Simulation summary

crystal	space group	expt.	method	remark	energy of formation [eV/atom]
Au₂ZrAl	P4/mmm, No. 123	-	HSE06	-	-0.50
MgV₂O₆	C2/m, No. 12	formation enthalpy -2202 kJ/mol (298 K)	HSE06	-	-2.54
Sr₂Al₂Si₂PN₅	P1, No. 1	-	r2SCAN+SOC	-	-1.24
Na₂PbSnCl₆	R3, No. 146	-	LDA	-	-1.51
Hf₂MoPt	Fm-3m, No. 225	-	PBEsol	-	-0.64
BaS₃	C2/m, No. 12	-	HSE06	-	-0.93
Hf₂RuPd	Fm-3m, No. 225	-	LDA	doubtful: it includes the strain energy of another functional's geometry	-0.68
V₃Cr₂W₇	Immm, No. 71	-	r2SCAN	-	-0.01
BaSr2O3	Immm	-	HSE06	-	-2.67
ZnGePAs	R3m, No. 160	-	HSE06	doubtful: it includes the strain energy of another functional's geometry	-0.21
AlGeSi6	R3	-	PET-OMat-S (machine-learned potential)	-	0.19
Mg3ZnN	Pm-3m	-	mBEEF	-	-0.39